Calculated properties

[AM05] Hf3Zr3C [P1] (remark: doubtful: it includes the strain energy of another functional's geometry): energy of mixing from Hf6C and Zr6C in the P-31m structure = 1.409 meV/atom